According to DFT (r2SCAN), CePuMg2Hg4 (R-3m) has a total DOS at the Fermi energy calculated with SOC of 0.67 per eV per atom. At the DFT (r2SCAN) level, Ga3AuNb2 (P63/mmc, No. 194) shows a total DOS at the Fermi energy calculated with SOC of 0.24 per eV per atom.